crystal  symmetry  theory  ΔE$_f$ [eV/atom]
trigonal Pr$_3$HfAs$_2$F$_7$  P$\bar{3}$m1, No. 164  r²SCAN  -3.54